Calculated properties

[HSE] SrNiCuSi [R3m], (11-20) surface, 10.1 Å film: electron work function = 3.23 eV
[PBEsol+DMFT] trigonal Ga3NiSc3Si2 [P31m], neutral Ni-on-Si antisite defect (NiSi), 27-atom cell: maximum PM-phase persistent d-shell moment = 0.044 μ_B, max. instantaneous d moment = 1.011 μ_B
[BEEF-vdW] monoclinic Pd5Pt2 [C2/m], (001) slab, 18.2 Å film: N(E) within ~0.2 eV of EF = 1.940 states/eV per atom
[HSE] orthorhombic FeNTi3 [Cmcm], (110) slab, 8.6 Å film (remark: doubtful: it includes the strain energy of another functional's geometry): E_surf = 2.63 J/m²
[MACE-MPA-0 (machine-learned potential)] triclinic BiSe4Te [P-1], Pb dopant on a Bi site (PbBi), 1 in 6 (remark: doubtful: it includes the strain energy of another functional's geometry): ΔE_sub = 0.30 eV
[GGA-PBEsol] HfZr2TiN4 [P3m1], (11-20) surface, 7.7 Å film: N(E) within ~0.2 eV of EF = 0.585 states/eV per atom
[r2SCAN+SOC] BaLaAu2Zn2 [P-3m1], In substituting for Zn, 1 in 8: ΔE_sub = -0.13 eV
[PET-MAD-S 1.6+D3(BJ) (machine-learned potential)] triclinic Al2CaIn2Se3SrTe5 [P1]: B0 = 28 GPa
[GGA-PBEsol] cubic BIr6Ta2 [Fm-3m], Nb dopant on a Ta site (NbTa), 1 in 8: N(E) within ~0.4 eV of EF = 0.548 states/eV per atom
[GGA-PBEsol] tetragonal CdPPd5 [P4/mmm], S dopant on a P site (SP), 1 in 4: N(E) within ~0.4 eV of EF = 0.385 states/eV per atom
[GGA-PBEsol] Sc6RuCo [I4/mmm], (100) surface, 6.7 Å film: average distance from each atom to its closest neighbor = 2.729 Å, slab thickness between the outermost nuclei = 4.484 Å, shortest interatomic distance = 2.514 Å
[r²SCAN] Rb2AuCl [R-3m], (10-10) surface, 6.8 Å film: E_surf = 0.31 J/m²
[GGA-PBEsol] trigonal Al3O2SY9 [P-3m1]: N(E) within ~0.4 eV of EF = 0.593 states/eV per atom, Voigt–Reuss–Hill shear modulus = 47.15 GPa, aggregate Young's modulus Y (VRH) = 119.2 GPa, highest Γ-point phonon frequency of the simulation cell = 436.4 cm⁻¹, energy relative to the composition-weighted average of Y3AlO and Y3AlS in their Pm-3m forms = 6.920 meV per atom, VRH Poisson's ratio = 0.264
[SOGGA] Zr3GaN2 [P63/mmc], As substituting for N, 1 in 12 (remark: doubtful: it includes the strain energy of another functional's geometry): ΔE_sub = 3.92 eV
[r2SCAN+rVV10] Ti2Pt3Cu3 [R32], (10-10) surface, 4.0 Å film (remark: doubtful: it includes the strain energy of another functional's geometry): E_surf = 2.08 J/m²
[GGA-PBEsol] Mg2RhSi [P63/mmc], (10-10) surface, 3.6 Å film: E_surf = 1.51 J/m²